Simulation summary

Formula & Case & Theory & Remark & Result \\
\hline
In-Ga-Zn oxide (amorphous, 2:2:1 metal atomic ratio) & O atom (bonded to 2 In, 1 Ga and 1 Zn at 1.97 to 2.21 Å), pristine structure from quench run 2 & r²SCAN with semicore states & such values missed their lab check; a learned potential made the glass & ¹⁷O quadrupole coupling constant (C_Q) 1.82 MHz \\
In-Ga-Zn oxide (amorphous, 1:1:2 metal atomic ratio) & O atom (bonded to 2 In and 2 Zn; 3.64 Å from the defect) at an O vacancy holding one H (charge +1; as H on metal; the missing O was bonded to 1 In and 3 Zn; nearest metals Zn at 1.8 Å, In at 2.1 Å, Zn at 2.3 Å, Zn at 2.5 Å and Zn at 3.6 Å) & HSE06 on r²SCAN geometries & such values missed their lab check; a learned potential made the glass & ¹⁷O quadrupole coupling constant (C_Q) -3.58 MHz \\
amorphous InGaZnO$_4$ & O atom (bonded to 3 In and 1 Ga; 2.78 Å from the defect) at interstitial H (charge +1; as a hydroxyl; nearest metals In at 2.6 Å, In at 2.6 Å, In at 2.8 Å, Ga at 3.3 Å and In at 3.3 Å) & HSE06 on r²SCAN geometries & such values missed their lab check; a learned potential made the glass & ¹⁷O quadrupole coupling constant (C_Q) 2.15 MHz \\
non-crystalline Ga-Zn oxide of metal composition Ga:Zn = 2:1 & O atom (bonded to 3 Ga; 2.80 Å from the defect) at interstitial H (charge -1; as H on metal; nearest metals Ga at 1.6 Å, Ga at 2.1 Å, Ga at 2.9 Å, Zn at 3.1 Å and Zn at 3.2 Å) & LAK on r²SCAN geometries & such values missed their lab check; a learned potential made the glass; usually not the lowest form at this charge; includes a lasting rearrangement of the glass & ¹⁷O quadrupole coupling constant (C_Q) 4.80 MHz \\
amorphous In-Ga-Zn oxide (In:Ga:Zn = 3:1:1) & O atom (bonded to 3 In; to 4 In without the defect; 3.96 Å from the defect) at interstitial H (charge -1; as a hydroxyl; nearest metals Ga at 2.3 Å, In at 2.5 Å, In at 2.5 Å, In at 2.8 Å and Ga at 2.9 Å) & r²SCAN & such values missed their lab check; a learned potential made the glass; it may ionize in a larger cell; metals trap two of the electrons, and in HSE06 such forms are almost never as stable as charge +1; includes a lasting rearrangement of the glass & ¹⁷O quadrupole coupling constant (C_Q) 3.83 MHz; η$_Q$ 0.75 \\
In-Ga-Zn oxide (amorphous, 1:3:2 metal atomic ratio) & O atom (bonded to 2 Ga and 1 Zn; 2.59 Å from the defect) at an O vacancy holding one H (charge +1; as H on metal; the missing O was bonded to 1 In and 3 Ga; nearest metals Ga at 1.6 Å, Ga at 2.3 Å, In at 2.4 Å, Ga at 2.5 Å and Ga at 3.1 Å) & LAK on r²SCAN geometries & such values missed their lab check; a learned potential made the glass; the sign means little, as η is near 1 & ¹⁷O quadrupole coupling constant (C_Q) -5.28 MHz \\
In-Ga-Zn oxide (amorphous, 1:2:1 metal atomic ratio) & O atom (bonded to 2 In, 1 Ga and 1 Zn at 1.95 to 2.28 Å), pristine structure from quench run 4 & LAK on r²SCAN geometries & such values missed their lab check; a learned potential made the glass & ¹⁷O quadrupole coupling constant (C_Q) 2.30 MHz \\
amorphous Ga$_2$O$_3$ & O atom (bonded to 3 Ga; 2.76 Å from the defect) at an O vacancy holding one H (charge +1; as H on metal; the missing O was bonded to 3 Ga; nearest metals Ga at 1.7 Å, Ga at 1.9 Å, Ga at 2.1 Å, Ga at 3.3 Å and Ga at 3.4 Å) & HSE06 on r²SCAN geometries & such values missed their lab check; a learned potential made the glass & ¹⁷O quadrupole coupling constant (C_Q) 6.05 MHz \\